Computed values

Crystal & Space group & System & Method & Remark & Net spin on the atom (in its Voronoi cell) [electrons] & Net d spin on the atom (in its PAW sphere) [electrons] \\
\hline
o-HfO₂ & Pca2₁, No. 29 & Zr_Hf-Zr_Hf complex, charge -1, spin 1/2, about C1 symmetry, nucleus: Hf with 7 O at 2.04 to 2.27 Å, 3.52 Å from the atom with the most spin & HSE06 & the electron may be partly the host's own & 0.002 & 0.002 \\